Computed values

tetragonal AsCuIn₂Se₂ (space group I-4m2), (100) face, thickness t = 6.3 Å by PBEsol -> surface energy σ 0.5 J m-2
monoclinic Ga₂HgSe₂Te₂ (space group C2), S_Te, sublattice concentration 1/10 by HSE06 -> theoretical max. energy gap near EF 1.481 eV, theoretical E_LUMO − E_HOMO 1.481 eV
cubic Al₂Pd (space group Fm-3m), Li_Pd, sublattice concentration 1/8 by TM (remark: doubtful: it includes the strain energy of another functional's geometry) -> energy of substitution 2.3 eV
In4PAs2Sb (space group I-4), neutral As interstitial, 32-atom cell by HSE06 (remark: doubtful: the moment doesn't fit the electron count, so bands are partly filled on this k-mesh) -> theoretical E_LUMO − E_HOMO 0.000 eV, cell spin magnetic moment 0.750 Bohr magnetons, maximum local spin moment 0.247 Bohr magnetons
BaSrAl4O8 (space group P1) by rigid-ion Morse (force field) -> mean atomic volume 14 Å^3/atom
orthorhombic CsCuS (space group Cmcm) by WC (remark: doubtful: it includes the strain energy of another functional's geometry) -> ΔEf -0.8 eV/atom
NiAl2O4 (space group I41/amd) by vdW-DF-cx -> DOS within ~0.4 eV of EF 0.436 states/eV per atom, DOS spin polarization near EF -99.92 %, maximum local spin moment 1.602 Bohr magnetons
orthorhombic CGeTi₃ (space group Cmcm), (110) face, thickness t = 12.1 Å by vdW-DF2 -> work function 3.9 eV
triclinic Au₂Cu₁₃ (space group P-1), (010) face, thickness t = 10.8 Å by AM05 -> DOS within ~0.2 eV of EF 0.281 states/eV per atom
monoclinic Mg₅Sn₂ (space group C2/c) by HSE06 -> DOS within ~0.4 eV of EF 0.336 states/eV per atom
orthorhombic AuNbPt (space group Cmcm), (001) face, thickness t = 9.2 Å by r2SCAN -> mean nearest-neighbor separation 2.759 Å, film thickness measured between the outermost atomic centers 7.552 Å, min. internuclear distance 2.723 Å
tetragonal CuFe₄Rh₅ (space group P4/mmm), (101) face, thickness t = 11.7 Å by r2SCAN+rVV10 -> net spin moment 1.9 μ_B/atom
AlCl₆Co, neutral V_Cl in a sheet, simulation box of 32 atoms by r2SCAN (remark: doubtful: the run may have ended in a false, metastable or unconverged electronic or spin state) -> cell spin magnetic moment 13 Bohr magnetons, maximum local spin moment 2.882 Bohr magnetons
orthorhombic Ag₃AsS₄ (space group Pmn2₁), (100) face, thickness t = 15.5 Å by HSE06 -> conduction band minimum below the vacuum level 4.2 eV
hexagonal Ca₅Ir₃O₁₂ (space group P-62m), Fe_Ir, sublattice concentration 1/6 by HSE06 -> DOS spin polarization near EF -68.61 %, cell spin magnetic moment 1 Bohr magnetons, maximum local spin moment 3.586 Bohr magnetons
Au3InSb2 (space group I4/mmm), (100) surface, 5.9 Å film by PBEsol (remark: doubtful) -> DOS within ~0.2 eV of EF 0.556 states/eV per atom